Calculations on Ru(chd)(CO)3 adsorbed on Ru(10-15) (chd: 1,3-cyclohexadiene) with rev-vdW-DF2 (remark: some starts fell apart, so it may be short-lived) yield a zero-point energy change on adsorption of -0.1 eV, a net Bader charge on the adsorbate of -0.99 e and a work function change on adsorption (one adsorbate per 1.69 nm²) of -0.25 eV. Calculations on Ni(CH₂CHCH₂)₂ on (010)-oriented NiSi with a mixed Ni/Si terminating layer (crystal axes chosen so that b < a < c) with rev-vdW-DF2 (remark: some starts fell apart, so it may be short-lived) yield a zero-point energy change on adsorption of 0 eV, a net Bader charge on the adsorbate of -2.01 e, a work function change on adsorption (one adsorbate per 1.16 nm²) of -0.69 eV and a highest harmonic wavenumber of the adsorbate of 3086 cm-1. Calculations on Al(C2H5)2(dmap) adsorbed on Al-terminated NiAl(100) (dmap: 1-dimethylamino-2-propoxide) with rev-vdW-DF2 yield a zero-point energy change on adsorption of 0 eV, a work function change on adsorption (one adsorbate per 1.49 nm²) of -1.05 eV and a highest harmonic wavenumber of the adsorbate of 3029 cm-1. With rev-vdW-DF2, we obtain for CO on the Al/Cu-terminated η2-CuAl(001) surface, with a the longest and b the shortest cell axis a zero-point energy change on adsorption of 0.05 eV, a net Bader charge on the adsorbate of -0.43 e, a work function change on adsorption (one adsorbate per 1.23 nm²) of 0.07 eV and a highest harmonic wavenumber of the adsorbate of 1973 cm-1. With rev-vdW-DF2, we obtain for cyclo[CH₂CH₂CH₂CH₂CH₂CH₂](ads) on Rh(100) a zero-point energy change on adsorption of -0.09 eV, a net Bader charge on the adsorbate of 0.05 e, a work function change on adsorption (one adsorbate per 1.16 nm²) of -0.70 eV and a highest harmonic wavenumber of the adsorbate of 2973 cm-1. With rev-vdW-DF2, we obtain for CH₃CHO_ads on iridium (100) (remark: some starts fell apart, so it may be short-lived) a zero-point energy change on adsorption of 0.03 eV, a net Bader charge on the adsorbate of -0.35 e, a work function change on adsorption (one adsorbate per 1.19 nm²) of -0.33 eV and a highest harmonic wavenumber of the adsorbate of 3024 cm-1. With rev-vdW-DF2, we obtain for Al(C2H5)2I adsorbed on Al/Cu-terminated θ-CuAl2(101) (remark: a bond is so stretched that an adsorbate may be little more than its pieces) a zero-point energy change on adsorption of -0.01 eV, a net Bader charge on the adsorbate of -0.09 e, a work function change on adsorption (one adsorbate per 1.41 nm²) of -0.11 eV and a highest harmonic wavenumber of the adsorbate of 2973 cm-1. With rev-vdW-DF2, we obtain for chd adsorbed on Al/Ru-terminated RuAl(110) (chd: 1,3-cyclohexadiene) a zero-point energy change on adsorption of 0 eV, a net Bader charge on the adsorbate of -0.45 e, a work function change on adsorption (one adsorbate per 1.01 nm²) of -0.68 eV and a highest harmonic wavenumber of the adsorbate of 3050 cm-1.